Computed values

formula & symmetry & system & method & remark & result \\
\hline
GaN & - & Mn–Ca defect pair (MnGa–CaGa), overall spin moment 4 μB when the defect charge is -1, 5 μB when it is -2 & HSE06 + one-dimensional multiphonon theory & the pair isn't bound at some charges; other routes probably dominate; such values missed their lab check badly, and real capture can be far faster & direct NMP electron capture cross section, 300 K, charge state -1 6.4e-19 cm²; direct NMP electron capture cross section, 150 K, charge state -1 2.8e-19 cm²; direct NMP electron capture cross section, 450 K, charge state -1 8.4e-19 cm²; nonradiative electron capture coefficient at 300 K, direct multiphonon emission, for a center initially in charge state -1 1.7e-11 cm³/s; local Arrhenius activation energy of the electron-capture cross-section σ$_{n}$ at about 300 K, trap charge -1 before capture 0.02 eV \\
Si & - & C–Sn defect pair (C$_\text{i}$–Sn$_\text{Si}$), overall spin moment 1 μB when the defect charge is +1, 0 μB when it is 0 & HISS + one-dimensional multiphonon theory with HSE06 coupling & other routes probably dominate; such values missed their lab check badly, and real capture can be far faster & direct NMP electron capture cross section, 300 K, charge state +1 7.2e-24 cm²; hole-capture cross section of the 0 charge state at 300 K, direct multiphonon process 1.9e-17 cm² \\
zinc-blende GaP & F-43m & Ta on Ga's site, net spin 1 μB at charge +1 and 2 μB at charge 0 & r2SCAN + one-dimensional multiphonon theory with HSE06 coupling & from an extrapolated curve; other routes probably dominate; such values missed their lab check badly, and real capture can be far faster & hole-capture cross section of the 0 charge state at 300 K, direct multiphonon process 1.2e-22 cm² \\
β-Ga2O3 & C2/m & vanadium (V, which isn't a vacancy) on Ga's site, on the Ga site with 4 O neighbours at a mean 1.84 Å, net spin 0 μB at charge +2 and 1 μB at charge +1, in a metastable form at charge +1 & DD-r2SCAN + one-dimensional multiphonon theory with HSE06 coupling & the host also self-traps holes; the repulsion is overstated; such values missed their lab check badly, and real capture can be far faster & hole-capture cross section of the +1 charge state at 300 K, direct multiphonon process 8.8e-23 cm² \\
alpha-Al2O3 & R-3c & Mg on Al's site next to interstitial H, net spin 1 μB at charge -1 and 0 μB at charge -2, in a metastable form at charge -1 & HSE06 + one-dimensional multiphonon theory & one charge is never the lowest (negative U); the pair isn't bound at some charges; such values missed their lab check badly, and real capture can be far faster & direct NMP electron capture cross section, 300 K, charge state -1 5.2e-16 cm²; direct NMP electron capture cross section, 150 K, charge state -1 1.3e-16 cm²; direct NMP electron capture cross section, 450 K, charge state -1 9.3e-16 cm²; nonradiative electron capture coefficient at 300 K, direct multiphonon emission, for a center initially in charge state -1 9.8e-09 cm³/s; local Arrhenius activation energy of the electron-capture cross-section σ$_{n}$ at about 300 K, trap charge -1 before capture 0.04 eV \\
4H-SiC & P63mc & S on C's site next to a vacancy of C, on the hexagonal site of C and the quasi-cubic site of C, net spin 0 μB at charge +2 and 1 μB at charge +1 & HISS + one-dimensional multiphonon theory with HSE06 coupling & such values missed their lab check badly, and real capture can be far faster & hole-capture cross section of the +1 charge state at 300 K, direct multiphonon process 1e-21 cm² \\
tetragonal SrTiO$_{3}$ & - & Hg substituting for Ti (HgTi), overall spin moment 0 μB when the defect charge is +2, 1 μB when it is +1 & HISS + one-dimensional multiphonon theory with HSE06 coupling & one charge is never the lowest (negative U); depends on the cell's size; may include a distortion of the host itself; other routes probably dominate; such values missed their lab check badly, and real capture can be far faster & direct NMP electron capture cross section, 300 K, charge state +2 1.1e-17 cm²; hole-capture cross section of the +1 charge state at 300 K, direct multiphonon process 6.7e-18 cm² \\
α-quartz SiO$_{2}$ & - & P–Mg defect pair (PSi–MgSi), spin magnetic moments of 0 and 1 μB in charge states +1 and 0, respectively, metastable in charge state 0 & HSE06 + one-dimensional multiphonon theory & it has rearranged away from the named sites; a lower electronic state was found; one vibration describes it poorly; such values missed their lab check badly, and real capture can be far faster & hole-capture cross section of the 0 charge state at 300 K, direct multiphonon process 1.6e-24 cm²; hole-capture cross section of the 0 charge state at 450 K, direct multiphonon process 3.6e-21 cm²; direct multiphonon hole capture coefficient at 300 K for the defect in charge state 0 9.4e-18 cm³/s \\